Crystal, System, Method, Remark, Result
a-Zr2Al2O7, "reaction Al-O + NH3 → Al-NH2 + H-O of one molecule with one Al-O bond, at one 1.78 Å bond picked as typical, with the attacked Al bonded to 5 O, and the leaving O to 2 Al and 1 Zr at angles of 95° and 136° to the bond, at the transition state", r2SCAN+rVV10, a learned potential made the glass; other bonds change too; the attacked bond doesn't fully break, imaginary frequency ω_i of the unstable mode in an otherwise rigid glass 1033 1/cm; distance between the attacked Al and the leaving O 1.76 Å; Al···N separation of the attacked centre and the guest molecule's N 2.03 Å; separation between the incoming molecule's N and the transferred H 1.28 Å; internuclear distance r from the migrating H to the leaving-group O 1.25 Å
monoclinic (P21/c) ZrO2 with Si on 6.25% of the cation sites and uncompensated vacancies on 1.56% of the O sites, "stress-free, one quasi-random Zr30Si2O63 cell", HSE06, not checked against measurements, minimum pseudocubic lattice parameter 5.130 Å; intermediate pseudocubic lattice constant 5.172 Å; pseudocubic long-axis length 5.356 Å
fragmentation pathway [WHF2]⁺ → WHF + [F]⁺ (gas phase), -, ωB97M-V//ωB97X-D3(BJ), not checked against measurements, fragmentation energy at 0 K 15.11 eV
β-Si3N4, "tantalum interstitial, charge +2, spin 3/2, about S6 symmetry, nucleus: Ta with 6 N at 2.37 Å, part of the defect and with the most spin", PBEsol on HSE06 geometries, "transition-metal guests' couplings missed their lab check; much of the isotropic part may be the PAW potential's error; the PAW potential made test molecules' isotropic parts too large; the orbital term is left out, and may be large; the isotropic part lacks core polarization", A_iso(¹⁸¹Ta) 418 MHz
free-standing (111) slab of monoclinic (P21/c) ZrO2 with 5 cation layers, with 4 adsorbed HF per face in a 49 Å² surface unit cell, r2SCAN+rVV10, the same calculation in HSE06 missed its lab check; sensitive to the arrangement of H; the k-mesh can miss a band edge, ionization energy from the bulk VBM averaged over both surfaces 7.86 eV
a-In-Ga-O (cation ratio In:Ga = 3:1), "O atom (bonded to 4 In; 2.98 Å from the defect) at an O vacancy holding one H (charge +1; as H on metal; the missing O was bonded to 1 In and 2 Ga; nearest metals Ga at 2.1 Å, In at 2.3 Å, Ga at 2.7 Å, Ga at 3.3 Å and In at 3.5 Å)", r²SCAN, "not checked against measurements; a learned potential made the glass; without the cell's charged background, about 0.2 eV higher per unit of positive charge; with the core hole its sign may differ", "ΔE_B(O 1s, initial state) with respect to the pristine-film O average 0.10 eV; O 1s binding energy shift in the initial-state approximation, relative to the same atom without the defect 0.19 eV"
oxygen-vacancy–sulfur complex near the amorphous SiO2/amorphous InGaZnO4 interface (model no. 2), "a-InGaZnO4 side of interface 1, d = 2.3 Å", TASK, one site in one model; a metastable level in HSE06; the glass itself may hold the carrier; includes a wider rearrangement of the stack; the same calculation in HSE06 missed its lab check, (+2/+1) charge transition level above the a-InGaZnO4 VBM 1.90 eV
"cleavage of hydrogen from surface-bound (CH3)3CN, with CH3C(CH2)(CH3)N and H both staying adsorbed, on Mo3Si(110) terminated by silicon", -, rev-vdW-DF2, not checked against measurements, ΔE of reaction with adsorbates at infinite separation 0.27 eV